DFT-r2SCAN run on orthorhombic GaMgRu (Amm2) finished: heat of formation = -0.3 eV/atom
DFT (LDA) run on rhombohedral In2Se6Ta3 (R32) (remark: doubtful: it includes the strain energy of another functional's geometry) finished: heat of formation = -0.7 eV/atom
DFT (LDA) run on orthorhombic AlGe3Ni2 (C222_1) (remark: doubtful: it includes the strain energy of another functional's geometry) finished: heat of formation = -0.3 eV/atom
DFT-HSE06 run on δ′-O3SiSr finished: heat of formation = -3.1 eV/atom [expt.: O3SiSr (C2/c): formation enthalpy -1633.9 kJ/mol (298 K)]
DFT-PBEsol run on rhombohedral Ca4ClIN2 (R-3m) finished: heat of formation = -1.5 eV/atom
DFT-r2SCAN run on orthorhombic AlNi3Pd3Ti5 (Imm2) finished: heat of formation = -0.5 eV/atom
DFT-HSE06 run on monoclinic Mg6SSeTe4 (Cm) finished: heat of formation = -1.2 eV/atom
DFT-PBEsol run on monoclinic C5Ta2WZr2 (C2/m) finished: heat of formation = -0.6 eV/atom
MS1 run on Cs4CuBr3 (Cmmm) finished: heat of formation = -1.3 eV/atom
DFT-PBEsol run on orthorhombic As2AuPd4Sn (Immm) finished: heat of formation = -0.3 eV/atom
DFT-PBEsol run on monoclinic AlAsGeSr2 (P2_1/m) finished: heat of formation = -0.7 eV/atom
DFT-HSE06 run on MgScNi (P4/mmm) (remark: doubtful: it includes the strain energy of another functional's geometry) finished: heat of formation = -0.3 eV/atom